Pt/Ir/Pd(111) at −1.2% strain / VASP (RPBE) / d-band centre -2.34 eV / lowest exchange energy with the second layer 0.23 eV / height of OH above the scaling line 0.07 eV / overpotential of oxygen reduction 0.625 V / overpotential of hydrogen evolution 0.16 V
Rh3Pd/Pd/Pt(111) slab strained by −1% and held at 150 °C / our DFT code (PBE) / d-band centre -1.62 eV / lowest exchange energy with the second layer -0.38 eV / CO adsorption energy -2.25 eV / C-O stretch of atop CO 2029 cm⁻¹
Pd(111) (ε = −0.3%, T = 180 °C) / VASP (RPBE) / d-band centre -1.55 eV / lowest exchange energy with the second layer 0.00 eV / M-CO stretch of atop CO 443 cm⁻¹ / desorption temperature 500 K
Pt3Co/Ir(111) at +2% strain / RPBE / d-band centre -2.43 eV / lowest exchange energy with the second layer 0.01 eV / height of OH above the scaling line 0.04 eV
Pd overlayer on Ag(111) / our DFT code (PBE) / d-band centre -1.62 eV / lowest exchange energy with the second layer -0.39 eV / height of OH above the scaling line 0.05 eV / overpotential of oxygen reduction 1.06 V
Pt3Sn/Re/Ir(111) slab strained by +2% and held at 50 °C / our DFT code (PBE) / d-band centre -3.01 eV / lowest exchange energy with the second layer 1.28 eV / CO adsorption energy -0.942 eV / M-CO stretch of atop CO 436 cm⁻¹ / C-O stretch of atop CO 2049 cm⁻¹
Ru(0001)-supported Rh3Ru overlayer (strain −1.2%) / RPBE / d-band centre -1.94 eV / lowest exchange energy with the second layer 0.43 eV
Ru(0001)-supported Rh3Pd overlayer (strain −0.8%) / VASP (RPBE) / d-band centre -1.83 eV / lowest exchange energy with the second layer 0.40 eV / height of OH above the scaling line 0.02 eV / overpotential of oxygen reduction 1.20 V